Calculated properties

Q: What does vdW-DF3-opt1 give for orthorhombic MgInGaO4 [Imma]?
A: The calculated widest gap near the Fermi level is 1.939 eV and the calculated gap between filled and empty levels is 1.939 eV.

Q: What does r²SCAN50 give for rhombohedral AgNCO [R-3]?
A: The calculated widest gap near the Fermi level is 7.500 eV and the calculated gap between filled and empty levels is 7.500 eV.

Q: What does WC give for the hexagonal Zr4InC2S(11-20) surface [P-6m2] (thickness t = 8.4 Å)?
A: The density of states within about 0.2 eV of the Fermi level is 0.596 states/eV per atom.

Task: estimate the TM result for the monoclinic Sr2ZnNAs(100) surface [P2_1/m] (thickness t = 19.5 Å).
Answer: electron affinity 1.64 eV

Q: What does HISS+SOC give for tetragonal BaPd2Sn2 [P4/nmm]?
A: The density of states within about 0.2 eV of the Fermi level is 0.459 states/eV per atom.

Task: estimate the GGA-PBEsol result for orthorhombic PtSbSe [Pmn2_1].
Answer: volume 22.1 Å³ per atom

Q: What does r²SCAN give for a neutral hafnium-site vacancy (V_{Hf}) in tetragonal MgHf2Ga9 [P4/mmm] (24-atom host supercell)?
A: The density of states within about 0.4 eV of the Fermi level is 0.375 states/eV per atom.

Task: estimate the r²SCAN result for trigonal Al6AsN5 [P31m].
Answer: median energy of the optical transitions 7.636 eV and energy of mixing from AlN and AlAs in the P63mc structure 180.6 meV/atom

Task: estimate the r²SCAN result for monoclinic Sr4NbSb3O14 [Cm] (remark: doubtful: the cell and its end members may not have kept one structure).
Answer: energy of mixing from Sr2Nb2O7 and Sr2Sb2O7 in the Cmc21 structure -6.742 meV/atom

Task: estimate the HSE06+D3 result for a sheet of GaCl [C2/m] (2 layers).
Answer: cleavage energy 0.13 J/m²

Q: What does HSE06+D3(BJ) give for sulfur at the selenium position (S_{Se}) (site 6 of 7) in trigonal Hf3Zr2Se7Te3 [P3m1] (1/21 substitution)?
A: The substitution energy is -0.50 eV.

Q: What does r²SCAN give for neutral copper on the ruthenium site (Cu_{Ru}) in monoclinic RuCuAl6 [P2/m] (32-atom host supercell)?
A: The density of states within about 0.4 eV of the Fermi level is 0.376 states/eV per atom.

Task: estimate the r²SCAN result for the cubic SrTl(110) surface [Pm-3m] (thickness t = 8.5 Å).
Answer: work function 3.23 eV

Q: What does BEEF-vdW give for monoclinic BaSrV4Mo2O16 [C2/m]?
A: The largest spin moment on one atom is 1.252 μB.

Q: What does v2-sregTM give for the tetragonal Mg3IrAu2(101) surface [P4/mmm] (thickness t = 15.0 Å)?
A: The density of states within about 0.2 eV of the Fermi level is 0.388 states/eV per atom.

Q: What does r²SCAN give for a (110)-oriented slab of Rh5CoAl4 (~8 Å thick, outermost Al replaced by Ga)?
A: The density of states within about 0.2 eV of the Fermi level is 0.539 states/eV per atom, the spin polarisation near the Fermi level is -17.73 % and the largest spin moment on one atom is 2.317 μB.